a-InGaZnO4 (6.9 OH/nm²), surface Zn atom (bonded to 3 O, and to S of the adsorbate; 3.3 Å below the adsorbate-free surface's top heavy atom) beside reacted H2S (split into SH (on Zn) and H (on O)), adsorbate coverage of 0.86 per nm² by HSE06 ΔSCF on r2SCAN+rVV10 geometries (remark: its lab check passed, but had no case like this; one small patch, and a learned potential made the glass; the surface is metastable, as it has a lower form; its calibration, in a metal, may not carry over; other products may be lower) => Zn 2p3/2 core-level binding energy (CLBE, from the surface's pre-adsorption vacuum level, aligned to one measured peak) 1026.02 eV
pristine RuAl(110), Zn atom (in CH3Zn; bonded to C, and to 2 Ru of the surface) of reacted ZnMe2 (split into CH3Zn (on Ru) and CH3 (on Al and Ru)), adsorbate coverage of 1.00 per nm² by RPBE ΔSCF on r2SCAN+rVV10 geometries (remark: its lab check passed, but had no case like this; its calibration, in a metal, may not carry over; other products may be lower) => Zn 2p3/2 core-level binding energy relative to E_F (calibrated against one experimental peak) 1020.89 eV
hydroxylated wz-ZnO(0001) (5.6 μ-OH nm⁻²), surface Zn atom (bonded to 4 O; 1.2 Å below the adsorbate-free surface's top heavy atom; one of 2 alike) beside the adsorbed product of the step OH* + aniline → NHPh* + H2O, adsorbate coverage of 0.92 per nm² by HSE06 ΔSCF on r2SCAN+rVV10 geometries (remark: the slab has an unscreened polarization field; the slab's own field lowers the top's lines by roughly 0.2 eV against the substrate's; its calibration, in a metal, may not carry over; the product may have lower forms) => Zn 2p3/2 core-level binding energy (CLBE, from the surface's pre-adsorption vacuum level, aligned to one measured peak) 1024.41 eV
bare NiSi(010), in the setting Pnma, whose b is the shortest axis, Zn atom (in C2H5Zn; bonded to C, and to 2 Si and 2 Ni of the surface) of reacted ZnEt2 (split into C2H5Zn (on Ni and Si) and C2H5 (on Si)), coverage 0.44 per nm² by RPBE ΔSCF on r2SCAN+rVV10 geometries (remark: its lab check passed, but had no case like this; the thin slab distorts; the surface is metastable, as it has a lower form; its calibration, in a metal, may not carry over; other products may be lower) => Zn 2p3/2 core-level binding energy relative to E_F (calibrated against one experimental peak) 1021.25 eV
hydroxylated monoclinic HfO2 (-111) facet with 2.3 terminal OH and 2.3 μ-OH groups per nm², Zn atom (bonded to 2 C, and to 2 O of the surface) of intact adsorbed ZnEt2, adsorbate coverage of 0.76 per nm² by PBEsol ΔSCF on r2SCAN+rVV10 geometries (remark: its lab check passed, but had no case like this; its calibration, in a metal, may not carry over) => Zn 2p3/2 core-level binding energy (CLBE, from the surface's pre-adsorption vacuum level, aligned to one measured peak) 1026.10 eV
β-Si3N4(0001) with 6.0 NH2 and 6.0 NH per nm², Zn atom (bonded to 2 C, and to N of the surface) of intact adsorbed ZnMe2, coverage 0.67 per nm² by PBEsol ΔSCF on r2SCAN+rVV10 geometries (remark: its lab check passed, but had no case like this; its calibration, in a metal, may not carry over) => Zn 2p3/2 core-level binding energy (CLBE, from the surface's pre-adsorption vacuum level, aligned to one measured peak) 1025.42 eV